Computed values

rVV10 gives YFClI (R3m) a density of 4.527 g/cm³, a mean distance to the closest neighbouring atom of 2.687 Å, a lattice parameter a of 4.027 Å, a lattice constant c of 21.17 Å and an avg. NN distance at the Y site (3 neighbors) of 2.325 Å.
hybrid DFT (HSE06) gives Ga₂O₆Pb₃ (I4/mmm, No. 139) a density of 9.190 g/cm³, a mean distance to the closest neighbouring atom of 2.097 Å, a lattice parameter a of 3.855 Å, a lattice constant c of 20.84 Å and a mean first-shell distance ⟨R⟩ for the Pb site of 2.710 Å.
DFT (r2SCAN) predicts that CGe₄ (R3m, No. 160) has a density of 5.459 g/cm³, a mean distance to the closest neighbouring atom of 2.183 Å, a lattice parameter a of 3.721 Å, a lattice constant c of 46.06 Å and an avg. NN distance at the C site (4 neighbors) of 2.169 Å.
DFT (r2SCAN) gives HfIn₉Zr₂ (Fmmm, No. 69) a density of 8.664 g/cm³, a mean distance to the closest neighbouring atom of 3.002 Å, a lattice parameter a of 6.005 Å, a b lattice parameter of 9.868 Å, a lattice constant c of 18.04 Å and a mean nearest-neighbour (NN) distance of zirconium for a coordination number of 12 of 3.173 Å.
DFT (r2SCAN) predicts that Br₂Cs₂FHRb₂ (P2/m, No. 10) has a density of 3.611 g/cm³, a mean distance to the closest neighbouring atom of 3.144 Å, a lattice parameter a of 7.969 Å, a b lattice parameter of 4.640 Å, a lattice constant c of 8.104 Å and a conventional unit-cell parameter β of 108.9 degrees.
DFT (PBEsol) gives Cd4SO3 (Cm) a density of 6.126 g/cm³, a mean distance to the closest neighbouring atom of 2.231 Å, a lattice parameter a of 13.33 Å, a b lattice parameter of 3.788 Å, a lattice constant c of 6.305 Å and a conventional unit-cell parameter β of 115.6 degrees.
DFT (r2SCAN) gives Br₂Cl₂Cs₂InK (P2/m, No. 10) a density of 3.396 g/cm³, a mean distance to the closest neighbouring atom of 3.342 Å, a lattice parameter a of 8.356 Å, a b lattice parameter of 4.823 Å, a lattice constant c of 8.359 Å and a conventional unit-cell parameter β of 109.3 degrees.
DFT (r2SCAN) predicts that CHf₆NO (P312, No. 149) has a density of 13.21 g/cm³, a mean distance to the closest neighbouring atom of 2.250 Å, a lattice parameter a of 5.608 Å, a lattice constant c of 5.136 Å, a mean nearest-neighbour (NN) distance of nitrogen for a coordination number of 6 of 2.243 Å and a mean nearest-neighbour (NN) distance of carbon for a coordination number of 6 of 2.255 Å.